Q: What does r²SCAN on r²SCAN+rVV10 geometries give for an unsupported (001) nanosheet comprising 6 cationic layers of m-Hf0.5Zr0.5O2 (P21/c) (interleaved Hf and Zr planes, top and bottom surfaces each with 1 HF adsorbed per 27 Å² cell) (remark: not checked against measurements)?
A: The surface energy (mean of both faces, relative to the crystal and free HF at 0 K) is 0.1 J/m², the energy relative to the bulk monoclinic (P21/c) phase and free HF at 0 K is 38.4 meV per cation, the energy of the crystal that it was cut from relative to the bulk monoclinic (P21/c) phase is 0.3 meV per cation and the energy change from the bare film (per HF taken up, negative if favorable) is -2.544 eV.

Task: estimate the r²SCAN+rVV10 result for an unsupported (010) nanosheet comprising 6 cationic layers of m-HfO2 (P21/c) (-1.5% equibiaxial strain, adsorbate-free) (remark: not checked against measurements).
Answer: surface energy (mean of both faces, relative to the equally strained crystal) 1.8 J/m², energy relative to the bulk monoclinic (P21/c) phase without strain 488.2 meV per cation, energy of the equally strained crystal that it was cut from relative to the bulk monoclinic (P21/c) phase without strain 12.9 meV per cation and magnitude of the difference between its faces' vacuum levels 0.00 eV

Task: estimate the r²SCAN on r²SCAN+rVV10 geometries result for a free-standing (110) film of 6 cation layers cut from tetragonal (P42/nmc) ZrO2 (indexed on a 3.6 × 3.6 × 5.2 Å cell, at -3% biaxial strain, bare) (remark: not checked against measurements; it may have no barrier to the lower form; only metastable).
Answer: surface energy (mean of both faces, relative to the equally strained crystal) 1.6 J/m², energy relative to the bulk monoclinic (P21/c) phase without strain 612.0 meV per cation and magnitude of the difference between its faces' vacuum levels 0.00 eV